Computed values

Calculations on a Cl atom (no bond to the surface; accepting 3 H bonds from N) of reacted HCl (split into Cl (with no bond to the surface) and H (on N)) on α-cristobalite SiO2(101) with 4.9 NH2 per nm² (coverage 0.61 per nm²) with PBEsol ΔSCF on r²SCAN+rVV10 geometries (remark: its lab check passed, but had no case like this; one of several forms of this termination; the surface is metastable, as it has a lower form; other products may be lower) yield a Cl 2p3/2 core-level binding energy (CLBE, from the surface's pre-adsorption vacuum level, aligned to one measured peak) of 201.46 eV.

With PBEsol ΔSCF on r²SCAN+rVV10 geometries, we obtain for a Cl atom (bonded to Hf of the surface; accepting an H bond from O) of reacted GeCl4 (split into Cl3Ge (on Hf and O) and Cl (on Hf)) on monoclinic HfO2(-111) hydroxylated to 2.3 bridged and 2.3 terminal OH groups/nm² (θ = 0.76 nm⁻²) (remark: its lab check passed, but had no case like this; other products may be lower) a Cl 2p3/2 core-level binding energy (CLBE, from the surface's pre-adsorption vacuum level, aligned to one measured peak) of 202.98 eV.

Calculations on a Cl atom (in CH3Cl2Si; bonded to Si, and to Zr of the surface; one of 2 alike) of reacted SiMeCl3 (split into CH3Cl2Si (on O and Zr) and Cl (on Zr)) on clean monoclinic ZrO2(-111) surface (θ = 0.75 nm⁻²) with PBEsol ΔSCF on r²SCAN+rVV10 geometries (remark: its lab check passed, but had no case like this; other products may be lower) yield a Cl 2p3/2 core-level binding energy (CLBE, from the surface's pre-adsorption vacuum level, aligned to one measured peak) of 205.33 eV.

With RPBE ΔSCF on r²SCAN+rVV10 geometries, we obtain for a Cl atom (bonded to 3 Ir of the surface) of the adsorbed product of the step MoCl5 → MoCl4* + Cl* on pristine Ir(111) (θ = 0.98 nm⁻²) (remark: its lab check passed, but had no case like this; the product may have lower forms) a Cl 2p3/2 core-level binding energy relative to E_F (calibrated against one experimental peak) of 198.75 eV.

With HSE06 ΔSCF on r²SCAN+rVV10 geometries, we obtain for a Cl atom (bonded to Si; accepting 2 H bonds from O) of intact adsorbed Si2Cl6 on OH/NH-terminated β-Si3N4(0001) with 6.0 OH nm⁻² and 6.0 NH nm⁻² (θ = 0.67 nm⁻²) (remark: its lab check passed, but had no case like this; the surface is metastable, as it has a lower form; partly dissociated, with a bond stretched by over 18%; a bond of the surface opens) a Cl 2p3/2 core-level binding energy (CLBE, from the surface's pre-adsorption vacuum level, aligned to one measured peak) of 203.73 eV.

With RPBE ΔSCF on r²SCAN+rVV10 geometries, we obtain for a Cl atom (bonded to W) of intact adsorbed WCl5 on pristine Rh(111) (θ = 1.01 nm⁻²) (remark: its lab check passed, but had no case like this; includes a rearrangement of the slab; may be in another magnetic state; at best metastable, as a reacted form is lower; a charge-transfer final state, so the main line may lie higher) a Cl 2p3/2 core-level binding energy relative to E_F (calibrated against one experimental peak) of 197.70 eV.

Calculations on a Cl atom (bonded to Hf; accepting an H bond from O; one of 3 alike) of intact adsorbed HfCl4 on amorphous Ta2O5 with 4.7 OH per nm² (coverage 0.79 per nm²) with r²SCAN ΔSCF on r²SCAN+rVV10 geometries (remark: its lab check passed, but had no case like this; one small patch, and a learned potential made the glass; the surface is metastable, as it has a lower form) yield a Cl 2p3/2 core-level binding energy (CLBE, from the surface's pre-adsorption vacuum level, aligned to one measured peak) of 203.07 eV.

With PBEsol ΔSCF on r²SCAN+rVV10 geometries, we obtain for a Cl atom (in ClMoO2; bonded to Mo) of the adsorbed product of the step MoO2Cl2 → MoO2Cl* + Cl* on pristine Ni(111) (θ = 1.20 nm⁻²) (remark: its lab check passed, but had no case like this; the product may have lower forms) a Cl 2p3/2 core-level binding energy relative to E_F (calibrated against one experimental peak) of 198.44 eV.